When intermetallic Sr₂MgAg₃Bi₄ (#115) is calculated with r²SCAN, the lattice parameter a is 4.851 Å and the c-axis length is 12.30 Å. When a Zr(Ta) center in silver tantalate (AgTaO₃) (#167) (1 in 8) is calculated with AM05 (remark: doubtful), the net spin magnetic moment per cell is 0.341 Bohr magnetons and the maximum local spin moment is 0.018 Bohr magnetons. We ran r²SCAN on NaLiTiTeO₆ (#146) and found that its formation energy is -2.21 eV/atom. We ran GGA-PBEsol on LaCuIn (P31m) and found that its mean density of states in a window of roughly ±0.4 eV centred on EF is 0.654 states/eV per atom. When a Ga(C) center in silver potassium carbonate (KAgCO₃) (#73) (1 in 4) is calculated with HSE (remark: doubtful: the run may have ended in a false, metastable or unconverged electronic or spin state), the substitutional energy is 3.43 eV. We ran SevenNet-0 (machine-learned potential) on intermetallic Ta₁₁Ru (#71) and found that its formation energy is -0.08 eV/atom. We ran r²SCAN+rVV10 on a neutral V(Ga) center (next to 1 In and 3 Se) in ordered In₀.₂₅Ga₀.₇₅Se₀.₇₅S₀.₂₅ (#160) (32-atom cell) and found that its theoretical largest spacing between adjacent energy levels near the Fermi level is 0.731 eV and its theoretical gap between the highest occupied and lowest unoccupied levels is 0.000 eV. When a neutral V(Te) center (site 2 of 3) in ordered MoS₀.₅Te₁.₅ (#156) (24-atom cell) is calculated with rev-vdW-DF2, the average outward displacement of the defect's nearest neighbors is -0.094 Å and the maximum host-atom displacement is 0.120 Å. We ran HSE on Pb5Se4Te (I4/mmm) and found that its lattice parameter a is 4.422 Å, its c-axis length is 31.19 Å, its mass per unit volume is 8.057 g/cm3, its avg. NN distance rNN is 3.074 Å and its smallest interatomic separation is 3.043 Å. We ran GGA-PBEsol on a neutral Cuᵢ center in calcium titanium oxide (Ca₆TiO₈) (#225) (30-atom cell) and found that its maximum host-atom displacement is 0.088 Å. We ran BEEF-vdW on intermetallic BaMgAgGa (#160) and found that its mean density of states in a window of roughly ±0.4 eV centred on EF is 0.639 states/eV per atom. We ran r²SCAN on the intermetallic TiCoNi₂Al₂ (0 1 0) surface (#65) (6.2 Å film) and found that its surface formation energy is 1.61 J/m2. When Cs2CuAuCl6 (I4/mmm) is calculated with r²SCAN (remark: doubtful: two programs disagree under PBEsol), the optical reflectance for 589 nm light is 9.569 % and the optical extinction coefficient at a wavelength of 589 nm is 0.643. We ran r²SCAN on intermetallic Ca₃Mg₂Al (#65) and found that its lattice parameter a is 5.417 Å, its b is 16.30 Å and its c-axis length is 7.926 Å. We ran HSE on the (0 0 1) surface plane of cesium fluoroborate (CsBF₄) (#62) (11.5 Å film) and found that its VBM depth below vacuum is 10.04 eV. When ordered Rb₀.₅K₀.₅HI₂ (#97) is calculated with GW (G₀W₀@PBE), the theoretical Eg is 5.56 eV. When La₂FeCo₃As₂N₂ (#8) is calculated with MACE-MPA-0 (machine-learned potential), the polycrystalline shear wave velocity is 2.696 km s⁻¹ and the Debye temperature from elastic wave velocities is 369.4 K. We ran HSE on a neutral Sc vacancy (site 2 of 2) in ScGeSbTe4 (Cm) (42-atom cell, from the pure elements) (remark: doubtful: it includes the strain energy of another functional's geometry) and found that its defect formation energy is 5.12 eV. When a neutral Znᵢ center in intermetallic Ca₆ZnAl (#12) (32-atom cell) is calculated with DFT-LDA, the mean density of states in a window of roughly ±0.4 eV centred on EF is 0.896 states/eV per atom. We ran r²SCAN on the (10-10) surface of MnCoGe (P-62m) (15.8 Å film) and found that its mean density of states in a window of roughly ±0.2 eV centred on EF is 0.251 states/eV per atom, its spin polarization near EF is 24.02 % and its maximum local spin moment is 3.996 Bohr magnetons. We ran HSE on the (1 1 0) surface plane of perite (PbBiO₂Cl) (20.4 Å film) and found that its electron affinity (EA) is 2.74 eV. We ran GGA-PBEsol on the intermetallic Zr₂V₃Ir (10-10) surface (#194) (8.9 Å film) and found that its surface formation energy is 2.56 J/m2. We ran optPBE-vdW on a neutral V(Zn) center (5-fold site) in intermetallic Sr₃YZn₄ (#123) (32-atom cell) and found that its mean density of states in a window of roughly ±0.4 eV centred on EF is 0.760 states/eV per atom. We ran GGA-PBEsol on the intermetallic Ta₅Ru (0 1 0) surface (#65) (13.7 Å film) and found that its mean density of states in a window of roughly ±0.2 eV centred on EF is 0.873 states/eV per atom.